Q: What does r2SCAN, for the best-conducting or the mean polarisation give for Ca₂LuS₃ (space group #164)?
A: The interband onset energy (interband ε₂ = 1, best-conducting or average polarisation) is 0.82 eV and the first plasmon energy Ep (best-conducting or mean polarisation) is 1.94 eV.

Task: estimate the r2SCAN, for the best-conducting or the mean polarisation result for Sc4SbSeBr4 (space group P3m1).
Answer: interband onset energy (interband ε₂ = 1, best-conducting or average polarisation) 0.33 eV

Q: What does r2SCAN+D4, for the best-conducting or the mean polarisation give for Y3N2F2 (space group R-3m)?
A: The interband onset energy (interband ε₂ = 1, best-conducting or average polarisation) is 1.52 eV and the first plasmon energy Ep (best-conducting or mean polarisation) is 2.34 eV.

Q: What does r2SCAN, for the best-conducting or the mean polarisation give for Na₄Li₂GeSbS₂ (space group #139)?
A: The interband onset energy (interband ε₂ = 1, best-conducting or average polarisation) is 0.40 eV and the first plasmon energy Ep (best-conducting or mean polarisation) is 3.04 eV.

Task: estimate the r2SCAN, for the best-conducting or the mean polarisation result for ZnSb3O8 (space group P-421m).
Answer: interband onset energy (interband ε₂ = 1, best-conducting or average polarisation) 1.22 eV and first plasmon energy Ep (best-conducting or mean polarisation) 1.07 eV

Q: What does r2SCAN, for the best-conducting or the mean polarisation give for Ba₂VMoO₆ (space group #225)?
A: The interband onset energy (interband ε₂ = 1, best-conducting or average polarisation) is 0.45 eV.

Task: estimate the r2SCAN, for the best-conducting or the mean polarisation result for CaLaCu2O4 (space group I4/mmm).
Answer: interband onset energy (interband ε₂ = 1, best-conducting or average polarisation) 2.12 eV and first plasmon energy Ep (best-conducting or mean polarisation) 1.80 eV

Q: What does PBEsol, for the best-conducting or the mean polarisation give for Sc₂SbBr₂ (space group #164) (wavelength: 555, thickness: 200)?
A: The interband onset energy (interband ε₂ = 1, best-conducting or average polarisation) is 0.72 eV.

Q: What does r2SCAN+rVV10, for the best-conducting or the mean polarisation give for K₃Cu₅Se₅ (space group #63)?
A: The interband onset energy (interband ε₂ = 1, best-conducting or average polarisation) is 0.34 eV and the first plasmon energy Ep (best-conducting or mean polarisation) is 1.93 eV.

Q: What does r2SCAN, for the best-conducting or the mean polarisation give for Ca₄InO₅ (space group #87)?
A: The interband onset energy (interband ε₂ = 1, best-conducting or average polarisation) is 3.80 eV and the first plasmon energy Ep (best-conducting or mean polarisation) is 1.86 eV.

Task: estimate the r2SCAN, for the best-conducting or the mean polarisation result for 3R-TaS₂ (space group #160).
Answer: interband onset energy (interband ε₂ = 1, best-conducting or average polarisation) 1.95 eV and first plasmon energy Ep (best-conducting or mean polarisation) 1.17 eV

Task: estimate the r2SCAN, for the best-conducting or the mean polarisation result for Cu₂H (space group #164).
Answer: interband onset energy (interband ε₂ = 1, best-conducting or average polarisation) 1.02 eV and first plasmon energy Ep (best-conducting or mean polarisation) 2.59 eV

Q: What does r2SCAN+rVV10, for the best-conducting or the mean polarisation give for Ba2BiF2 (space group I4/mmm)?
A: The interband onset energy (interband ε₂ = 1, best-conducting or average polarisation) is 3.49 eV and the first plasmon energy Ep (best-conducting or mean polarisation) is 2.16 eV.

Q: What does r2SCAN+rVV10, for the best-conducting or the mean polarisation give for Sr₂Hg₂Nb₃O₁₀ (space group #139)?
A: The interband onset energy (interband ε₂ = 1, best-conducting or average polarisation) is 2.33 eV and the first plasmon energy Ep (best-conducting or mean polarisation) is 1.58 eV.

Task: estimate the r2SCAN, for the best-conducting or the mean polarisation result for BaLaC₄ (space group #141).
Answer: interband onset energy (interband ε₂ = 1, best-conducting or average polarisation) 0.33 eV and first plasmon energy Ep (best-conducting or mean polarisation) 1.75 eV

Task: estimate the r2SCAN, for the best-conducting or the mean polarisation result for AgPdAl2O4 (space group R-3m).
Answer: interband onset energy (interband ε₂ = 1, best-conducting or average polarisation) 0.65 eV